Computed values

formula; space group; case; functional; remark; result
the gas-phase reaction [Ag(OEt)]2 → 2 Ag(OEt); -; -; a collision-limit estimate on ωB97M(2)//PBE0-D3(BJ); not checked against measurements; "log10 of an upper bound on the high-pressure rate constant in s⁻¹ at 200 °C -1.1; log10 of an upper bound on the high-pressure rate constant in s⁻¹ at 300 °C 2.5; log10 of an upper bound on the high-pressure rate constant in s⁻¹ at 400 °C 5.1"
the reaction SiCl2N(C(CH3)(NCH(CH3)2))(CH(CH3)2)* → SiClN(C(CH3)(NCH(CH3)2))(CH(CH3)2)* + Cl* on Co/Si-terminated CoSi2(110); -; -; RPBE//rev-vdW-DF2; not checked against measurements; reaction energy for separately adsorbed reactants and products -0.20 eV
oxygen vacancy near the a-ZrO2/a-Al2O3 interface; -; 0.1 Å into the amorphous Al2O3 from interface 1, total charge 0, reaction: the O vacancy + H2 → 2 H on its cations; HISS; "one path at one site in one model; the H2 is bound to the site; a doubtful saddle; no saddle lies above both ends; not checked against measurements"; energy of the transition state with respect to the neutral site plus free H2 0.74 eV
(110)-oriented TiO2/ZrO2 superlattice in the rutile structure; -; layers alternately 2 and 1 cation planes thick, stress-free, space group P-1, a ≤ b in the ideal rutile setting, mechanically clamped single-domain response at 0 K; GGA-PBEsol; "the same calculation in r2SCAN+rVV10 missed its lab check; the rutile cell can't hold a distortion that may lower it; undoped rutile TiO2 comes out much too soft"; "mean static relative permittivity 73.8; static dielectric constant perpendicular to the layers 81.2; static relative permittivity along the a axis 52.4; b-axis static k value 58.5; static permittivity parallel to the c axis 111"
amorphous SiO2 film surface with an areal OH density of 4.1/nm²; -; reaction O-H* + SiMe2(nOct)(NMe2) → O-SiMe2(nOct)* + HNMe2 (SiMe2(nOct)(NMe2) = (dimethylamino)dimethyl(octyl)silane), cell footprint 2.90 nm², gas pressure set to 10 Pa; transition-state theory on ωB97M-V//r²SCAN+rVV10; "r2SCAN+rVV10 missed its lab check on sticking probabilities; a lower path may exist; no saddle was found; one patch of a glass that a learned potential made; the slab has a lower form"; log10 of the reaction probability per impingement at T = 250 °C -2.3
amorphous mixed oxide of indium, gallium and zinc in the atomic proportions 5:1:6; -; "O atom (neighbours In at 2.12 Å (which has 4 O), In at 2.19 Å (5 O), In at 2.26 Å (4 O), In at 2.46 Å (5 O); 2.33 Å from the defect) at an O vacancy (charge 0; the missing O was bonded to 4 In; nearest metals In at 1.5 Å, In at 2.1 Å, In at 2.2 Å, In at 2.6 Å and Zn at 3.7 Å)"; LAK with a full core hole on r²SCAN geometries; "such values missed their lab check; a learned potential made the glass"; "O K-edge XANES onset shift (same atom, with defect minus without) -0.32 eV; defect-induced shift of the same atom's O K-edge absorption centroid -0.01 eV"
non-crystalline SiO2 with 1 mol of OH per 6 mol of Si (simulation cell Si36O75H6); -; one Kr atom, most stable site in a single supercell, center 3 Å from the nearest unperturbed host atom, shortest guest–host distance d(Kr–O) = 3.15 Å; rev-vdW-DF2 on r²SCAN+rVV10 geometries; "not checked against measurements; the glass is a bond-switching model"; ΔE_sol (free gas → dissolved state, negative if exothermic) -0.16 eV
amorphous Si3N4 with 4.3 NH2 and 4.3 NH per nm²; -; "reaction [C2H4S2]H* + HfCl4 → [C2H4S2]HfCl3* + HCl at a full inhibitor layer of 1,2-ethanedithiol (bound by ethanedithiol + NH2* → C2H5S2* + NH3; 3.4 per nm²), less one molecule per cell,, 1.16 nm² cell, gas at 10 Pa"; transition-state theory on HSE06-D3(BJ)//r²SCAN+rVV10; "not checked against measurements; its edge-sharing tetrahedra may be unusually reactive; one patch of a glass that a learned potential made; the reference layer relaxed to a lower form; the slab has a lower form; with estimated vibrations"; "−k_B d ln k_des/d(1/T) of the gaseous product at 250 °C 0.53 eV; log10 of the desorption rate constant of the gaseous product in s⁻¹ at 250 °C 10.7"
C; Fd-3m; Na on C's site, neutral, 3 unpaired electrons, 1e20 defects/cm³, 300 K, relaxation-time approximation; PBEsol (partly with r²SCAN force constants) + T-matrix and Boltzmann transport; "the same calculation in r2SCAN missed its lab check; leaves out scattering by the defect's spin or reorientation; from a small supercell, whose images affect the defect strongly; rough, as a distortion around the defect is nearly unstable"; "ν at 50% cumulative κ_L 11 THz; phonon mean-free-path threshold below which 50% of heat conduction occurs 220 nm"
gas-phase protolysis Ir(acac)(CO)2 + HCl → IrCl(CO)2 + Hacac; -; Hacac: acetylacetone (enol), acac: acetylacetonate; ωB97X-D3(BJ); -; "reaction entropy change ΔS at 298 K and a pressure of 1 bar 63.6 J/(mol K); zero-point energy correction to the reaction enthalpy 8.6 kJ mol⁻¹"
monoclinic (P21/c) ZrO2; -; clamped to the polar phase's (111) plane at 0% biaxial strain, in its own lowest orientation; r²SCAN; "not checked against measurements; the monoclinic phase is strongly distorted"; "smallest pseudocubic lattice constant 5.105 Å; intermediate pseudo-cubic cell parameter 5.205 Å; longest cell edge in the pseudocubic setting 5.430 Å"
(2×1) Si0.5Ge0.5(100) with one hydrogen atom chemisorbed on each atom of the surface dimers; -; "etch step (*Si)SiH3 + H(g) → *Si• + SiH4(g) (H• breaking the last Si-Si back bond; once the site has reacted with 2 H2), at a site with one Si that starts bonded to H at 1.48, H at 1.49, H at 1.49 and Si at 2.35 Å, whose 2.35 Å bond breaks, 1.22 nm² cell"; HSE06-D3(BJ)//r²SCAN+rVV10; "this method missed its lab check on barriers; no saddle was found; one random arrangement of the alloy; semilocal DFT tends to lower or remove radicals' barriers"; overall activation energy (maximum energy rise from any state to any later state, desorption included) 0.37 eV
amorphous Al2O3 film surface with an areal OH density of 7.2/nm²; -; "MoO2Cl2 adsorbed on a full inhibitor layer of ethanol (bound by EtOH + OH* → C2H5O* + H2O; 5.4 per nm²), less one molecule per cell,, cell footprint 1.11 nm²"; transition-state theory on HSE06-D3(BJ)//r²SCAN+rVV10; "not checked against measurements; one patch of a glass that a learned potential made; the slab has a lower form; with estimated vibrations"; "Arrhenius activation energy of molecular desorption at 400 °C 0.93 eV; log10 of the rate constant for non-dissociative desorption in s⁻¹ at 250 °C 9.3; log10 of the rate constant for non-dissociative desorption in s⁻¹ at 400 °C 11.4; log10 of the rate constant for non-dissociative desorption in s⁻¹ at 550 °C 12.6"
baddeleyite-type HfO2; -; Mn_Hf defect, M_tot = 4 μ_B at q = +1, M_tot = 3 μ_B at q = 0; r²SCAN; "the spin is unsure; one charge would lose its carrier to a band; such energies were too low in their lab check"; E_em^vert (e⁻ capture, initial q = +1) 3.73 eV
alpha-Ga2O3; -; Ta_Ga defect; r²SCAN; the spin is unsure; "number of unpaired electrons (q = +2) 0.0; number of unpaired electrons (q = +1) 1"
electron-induced loss of a singly charged iodine cation from gas-phase GeI4 leaving neutral GeI3 and 2 free electrons; -; -; r²SCAN-D4//ωB97X-D3(BJ); not checked against measurements; thermochemical threshold at 0 K 12.55 eV
the second transition state in the aqueous cleavage of the Si-O bond of Si(OH)3-OSn(OH)3 (a cluster model of a silicate of Sn) by water (helped by H3PO4); -; "3 further explicit waters, etchant at 1 mol/L, associative path; at this point: H transfer"; ωB97M-V/SMD//B3LYP-D4; -; "Si-O Wiberg bond order (bond to the leaving group) 0.66; partial charge on the central Si from IAO population analysis 1.89 e; IAO charge on the leaving O -0.93 e"
Ti-site Rh in amorphous TiSi; -; site average; PBEsol on r²SCAN geometries; "not checked against measurements; a learned potential made the glass"; ΔE_sub, reference: bulk Rh, bulk Ti -0.07 eV
aqueous etch step in which acetic acid breaks the Hf-O bond of the HfO2 model cluster Hf(OH)3-OHf(OH)3; -; with 3 extra explicit water molecules and 1 M etchant, route where the new group first attaches to the metal; ωB97M-V/C-PCM//B3LYP-D4; "this method missed its lab check; the change with temperature is unreliable; the metal has fewer neighbors than in many solids, so may react far more easily than its film; the metal may hold too few waters; ωB97M-V's barriers on metals are below measured ones; forms with a further bridge, which can be much lower, were left out"; log10 of the Eyring rate constant per bond (s⁻¹) at 80 °C and 1 M etchant 2.4
germanium-doped tetragonal Hf0.5Zr0.5O2 (P42/nmc) with 3.12% of cation sites taken by Ge and 3.12% of O sites empty without charge compensation; -; stress-free, Zr16Hf15GeO62 SQS supercell, one configuration; r²SCAN+rVV10; "this method missed its lab check; linear only in small fields; functionals disagree widely"; "direction-averaged clamped-strain static permittivity 58.8; lowest principal static κ at fixed strain 19.4; middle eigenvalue of the static dielectric tensor at fixed strain 69.9; highest principal component of the static clamped-strain permittivity 87.0"
interstitial H near the a-HfO2/a-SiO2 interface; -; amorphous SiO2 layer, 2.3 Å away from interface 2, bonded to 1 oxygen when the charge is +1 and to 1 silicon when it is -1; TASK; "one site in one model; shallow levels aren't counted; its depth differs with its charge"; "equilibrium charge state for E_F = E_VBM of a-HfO2 1 e; q at E_F = E_CBM of amorphous HfO2 -1 e"
free pair of neutral chlorine and bismuth atoms; -; best candidate found for the electronic ground state; scalar-relativistic r²SCAN; -; "energy gap between the two lowest electronic configurations found at 0.4 Å 0.73 eV; energy gap between the two lowest electronic configurations found at 0.45 Å 0.60 eV; energy gap between the two lowest electronic configurations found at 0.5 Å 0.30 eV; energy gap between the two lowest electronic configurations found at 0.6 Å 0.01 eV; energy gap between the two lowest electronic configurations found at 0.7 Å 0.66 eV"
amorphous InGaZnO4 (cooled at 270 K/ps); -; "O atom (neighbours Ga at 1.83 Å (which has 4 O), Zn at 2.07 Å (4 O), Zn at 2.07 Å (3 O), In at 2.14 Å (6 O); 3.06 Å from the defect) at an O vacancy (charge +2; the missing O was bonded to 1 In, 1 Ga and 1 Zn; nearest metals Zn at 2.1 Å, In at 2.5 Å, Ga at 3.0 Å, Ga at 3.1 Å and Ga at 3.5 Å)"; r²SCAN; "not checked against measurements; a learned potential made the glass; without the cell's charged background, about 0.2 eV higher per unit of positive charge; with the core hole its sign may differ"; "initial-state O 1s core-level binding energy shift relative to the O average in the defect-free film 0.39 eV; O 1s binding energy shift without final-state effects, relative to the same atom in the absence of the defect 1.14 eV"
amorphous In-Ga-Zn oxide (In:Ga:Zn = 4:2:3); -; 24 Zn atoms, defect-free, quenched sample 1; r²SCAN with semicore states; "such values missed their lab check; a learned potential made the glass"; "mean absolute C_Q(⁶⁷Zn) (all sites) 20.0 MHz; average absolute nuclear quadrupole coupling constant (C_Q) of ⁶⁷Zn for the 18 sites with 4-fold oxygen coordination 20.0 MHz; average absolute nuclear quadrupole coupling constant (C_Q) of ⁶⁷Zn for the 5 sites with 5-fold oxygen coordination 13.8 MHz"
ruthenium silicide (RuSi); Pm-3m, cubic; S_i defect, H2S and H2 partial pressures of 1 bar each, compound formation neglected; RPBE on rescaled r²SCAN geometries; "not checked against measurements; the small cell strains the interstitial, raising its energy"; "log10 of the sulfur solubility (atoms per host atom) at 100 °C -90.6; log10 of the sulfur solubility (atoms per host atom) at 400 °C -51.2; log10 of the sulfur solubility (atoms per host atom) at 800 °C -32.8"
oxygen vacancy (V_O) in amorphous indium gallium zinc oxide with In:Ga:Zn = 2:1:2; -; number of atoms: 161, sample index: 5; DD-PBE0 + transition-state theory with r²SCAN prefactors; "a learned potential made the glass; not checked against measurements; corrected for the glass's own relaxation"; "lg(D / cm² s⁻¹) at 100 °C for q = +2 -21.9; lg(D / cm² s⁻¹) at 200 °C for q = +2 -17.8; lg(D / cm² s⁻¹) at 300 °C for q = +2 -15.3; lg(D / cm² s⁻¹) at 400 °C for q = +2 -13.5"
NO* + * → N* + O* on Si-terminated NbSi2(10-12), with * a surface site; -; -; harmonic transition-state theory on optB88-vdW//rev-vdW-DF2; "the same calculation in rev-vdW-DF2 missed its lab check on barriers; the surface itself rearranges"; "log10(k_1/s⁻¹), forward step, T = 200 °C 10.0; log10(k_1/s⁻¹), forward step, T = 300 °C 10.6; log10(k_1/s⁻¹), forward step, T = 400 °C 11.0; log10 of the reverse rate constant in s⁻¹ at 300 °C, per site at unit coverages -18.9"
CH3NH2/TiN(100) with mixed N/Ti termination; -; -; r²SCAN+rVV10//rev-vdW-DF2; the same calculation in rev-vdW-DF2 missed its lab check on binding energies; "Gibbs free energy change on adsorption (harmonic) at 200 °C and 10 Pa 0.14 eV; Gibbs free energy change on adsorption (harmonic) at 300 °C and 10 Pa 0.38 eV; Gibbs free energy change on adsorption (harmonic) at 400 °C and 10 Pa 0.63 eV"
CHF3 adsorbed on bare anatase TiO2(101); -; coverage 0.86 per nm², intact; r²SCAN+rVV10; -; "net charge of the adsorbed species by Bader partitioning -0.01 e; adsorption-induced vacuum level shift 0.09 eV"
near-interface dangling-bond defect on a Si atom bonded to three O atoms, in SiO2 on the polar (0001)/(000-1) surfaces of 4H-SiC; -; 4.6 Å into the amorphous SiO2 from interface 1, the Si face, (0001), of 4H-SiC against SiO2, total charge 0, reaction: Si• + H2O → Si-OH + H; LC-ωPBE; "one path at one site in one model; a higher saddle may be missing; not checked against measurements"; apparent activation energy relative to the separated neutral dangling bond and gas-phase H2O 1.07 eV
the gas-phase reaction Al(CH3CH(CH2)CH3)Cl2 → AlHCl2 + CH3C(CH2)CH3; -; -; ωB97M(2)//PBE0-D3(BJ); the same calculation in ωB97M-V missed its lab check on main-group barriers; single-step activation enthalpy at 298 K 122.7 kJ mol⁻¹
Si–Si cleavage step in silicon wet etching by aqueous HF2⁻ with NH4⁺ (cluster model Si(SiH3)F2-SiH3); -; associative route in 1 M pre-associated etchant with 3 extra explicit solvent waters; r²SCAN-D4/SMD//B3LYP-D4; "this method missed its lab check; rough, as its top isn't a saddle; B3LYP-D4 and ωB97M-V disagree, so the saddle may be misplaced"; "maximum Gibbs energy rise from the reactants or any minimum to a later transition state at 25 °C 65.1 kJ mol⁻¹; log10 of the per-bond transition state theory rate in s⁻¹ at 25 °C with 1 M preformed etchant complex 1.4"